monoclinic hafnium(IV) oxide, carbon at an interstitial site, total spin moment of 0 μB in the +2 charge state and 1 μB in the +1 charge state
functional: HISS
mass-weighted displacement ΔQ between the charge states (+2/+1): 2.66 amu^½ Å
largest displacement of an atom between the charge states (+2/+1): 0.16 Å

wurtzite GaN [P63mc], Sn on Ga's site next to a vacancy of Ga, net spin 3 μB at charge +1 and 2 μB at charge 0
functional: DD-r²SCAN
remark: the spin is unsure
mass-weighted displacement ΔQ between the charge states (+1/0): 1.98 amu^½ Å
largest displacement of an atom between the charge states (+1/0): 0.14 Å

V_O near the a-Al2O3/a-In3GaZn2O8 interface, at a depth of 2.3 Å in amorphous In3GaZn2O8 from interface 1, with 2 Ga and 1 Zn nearest neighbors
functional: HSE06
remark: one site in one model; one charge is only metastable; the glass itself may hold the carrier; includes a wider rearrangement of the stack; not converged with the cell's size; a lower structure may be missing; this method missed its lab check; includes rebonding
mass-weighted displacement ΔQ between the charge states (+2/0): 31.2 amu^½ Å

monoclinic ZrO2 [P21/c], Ca on Zr's site, net spin 0 μB at charge 0 and 1 μB at charge -1
functional: HSE06
remark: one charge is never the lowest (negative U)
mass-weighted displacement ΔQ between the charge states (0/-1): 6.96 amu^½ Å
largest displacement of an atom between the charge states (0/-1): 1.40 Å

aluminium nitride, aluminum vacancy defect, spin state with total moment 1 μB for defect charge -2 and 0 μB for defect charge -3, metastable form of the defect at charge -2
functional: r2SCAN
mass-weighted displacement ΔQ between the charge states (-2/-3): 1.19 amu^½ Å
largest displacement of an atom between the charge states (-2/-3): 0.12 Å

β-trisilicon tetranitride [P63/m, No. 176], platinum substitutional on silicon, total spin moment of 1 μB in the -3 charge state and 0 μB in the -4 charge state
functional: HSE06
remark: an unsure charge correction
mass-weighted displacement ΔQ between the charge states (-3/-4): 4.42 amu^½ Å
largest displacement of an atom between the charge states (-3/-4): 0.28 Å

diamond cubic Si [Fd-3m], N on Si's site next to a vacancy of Si, net spin 1 μB at charge 0 and 0 μB at charge -1
functional: HSE06
remark: the spin is unsure
mass-weighted displacement ΔQ between the charge states (0/-1): 4.15 amu^½ Å
largest displacement of an atom between the charge states (0/-1): 0.42 Å

indium gallium zinc oxide [P2/m, No. 10], rhenium substitutional on gallium, cation-ordered structure, total magnetic moment 0 μB for q = +4 and 1 μB for q = +3
functional: HISS
remark: an unsure charge correction
mass-weighted displacement ΔQ between the charge states (+4/+3): 4.37 amu^½ Å
largest displacement of an atom between the charge states (+4/+3): 0.37 Å